When C5H11NO5 (No. 9) (pressurized to 6 GPa) is calculated with HSE06+D3, the maximum distance from H to its first-shell neighbors is 1.086 Å and the change in cell volume is -15.51 %.
We ran r²SCAN+D3(BJ) on C4H5N3O2 (No. 1) (pressurized to 4.5 GPa) and found that its maximum distance from H to its first-shell neighbors is 1.084 Å and its change in cell volume is -15.74 %.
We ran r²SCAN+D3(BJ) on C4H3BrN2 (No. 14) (pressurized to 1 GPa) and found that its maximum distance from H to its first-shell neighbors is 1.086 Å and its change in cell volume is -6.991 %.
When C10H14O4Pt (P-1) is calculated with HSE06+D3, the maximum distance from H to its first-shell neighbors is 1.094 Å.
We ran r²SCAN+D3(BJ) on C14H16N2O6 (No. 2) (pressurized to 8 GPa) and found that its maximum distance from H to its first-shell neighbors is 1.092 Å and its change in cell volume is -20.74 %.
When H6InGaN2F6 (Cm) (-2% biaxial strain in the (001) plane) is calculated with DFT (r2SCAN), the maximum distance from H to its first-shell neighbors is 1.026 Å and the out-of-plane strain ε⊥ for the (001) orientation is 1.700 %.
When C16H8F6O6S2 (No. 2) (pressurized to 3 GPa) is calculated with HSE06+D3, the maximum distance from H to its first-shell neighbors is 1.078 Å and the change in cell volume is -13.65 %.
We ran HSE06+D3 on C6H8N10O10 (No. 2) (-1.6% isotropic strain within the (010) plane) and found that its maximum distance from H to its first-shell neighbors is 1.029 Å and its out-of-plane strain ε⊥ for the (010) orientation is 1.434 %.
When C10H6Te2 (P-1) is calculated with HSE06+D3, the maximum distance from H to its first-shell neighbors is 1.085 Å.
When C8H10 (P21/c) (at 2 GPa) is calculated with HSE06+D3, the maximum distance from H to its first-shell neighbors is 1.092 Å and the change in cell volume is -12.66 %.
When C2H6Cl5TaTe (No. 36) (pressurized to 4 GPa) is calculated with r²SCAN+D3(BJ), the maximum distance from H to its first-shell neighbors is 1.085 Å and the change in cell volume is -16.71 %.
When C9H5F3MoO3 (No. 1) (pressurized to 4 GPa) is calculated with r²SCAN+D3(BJ), the maximum distance from H to its first-shell neighbors is 1.074 Å and the change in cell volume is -16.07 %.
We ran r²SCAN+D3(BJ) on C8H10N2O6 (No. 1) (uniaxially strained by -1.2% along [100]) and found that its maximum distance from H to its first-shell neighbors is 1.097 Å and its mean lateral strain ε_lat is 0.483 %.
When C4H7BrClNS2 (Cc) (at 0.5 GPa) is calculated with HSE06+D3, the maximum distance from H to its first-shell neighbors is 1.094 Å and the change in cell volume is -3.810 %.
When C10H8 (naphthalene) (No. 14) (pressurized to 1.5 GPa) is calculated with r²SCAN+D3(BJ), the maximum distance from H to its first-shell neighbors is 1.084 Å and the change in cell volume is -9.042 %.
We ran DFT (r2SCAN) on H4MnO2Cl2 (C2/m) (+1.5% uniaxial strain along [001]) (remark: not the ground state) and found that its maximum distance from H to its first-shell neighbors is 0.976 Å and its mean lateral strain ε_lat is -0.377 %.
We ran HSE06+D3 on C26H12F2N2O4 (No. 14) (pressurized to 1 GPa) and found that its maximum distance from H to its first-shell neighbors is 1.082 Å and its change in cell volume is -7.206 %.
When C7H3F2N (No. 11) (pressurized to 1.5 GPa) is calculated with HSE06+D3, the maximum distance from H to its first-shell neighbors is 1.080 Å and the change in cell volume is -9.851 %.
We ran HSE06+D3 on C14H4Br10 (No. 2) and found that its maximum distance from H to its first-shell neighbors is 1.091 Å.
When LiH2I (No. 11) (+1.5% isotropic strain within the (001) plane) is calculated with rev-vdW-DF2, the maximum distance from H to its first-shell neighbors is 0.766 Å and the out-of-plane strain ε⊥ for the (001) orientation is -2.338 %.